Simulation summary

Calculations on the band of the rock of CH3 bonded to N (mixed with the rock of CH3 bonded to C; rock of CH2 bonded to C and N; the lower in wavenumber of 2 such; 4 modes per cell) at the reacting site before the step (O)2Hf(NEtMe)2* + H2O → (O)2Hf(NEtMe)(OH)* + HNEtMe (earlier: Hf(NEtMe)4 binds at O-H and loses NEtMe as HNEtMe, then the grafted group loses NEtMe as HNEtMe to another O-H) on amorphous SiO<sub>2</sub> with a surface OH density of 4.1 nm⁻² (1.5 nm² cell) with DFT (PBEsol) (remark: such values missed their lab check in r2SCAN+rVV10; one small patch, and a learned potential made the glass) yield a harmonic wavenumber (intensity-weighted mean) of 1092 cm-1.